Simulation summary

[DFT-PBE] HfTiO4 [Pmmn], at 10 GPa: longest Ti–neighbour distance in the first coordination sphere = 1.957 angstrom, volume strain εV = -5.483 %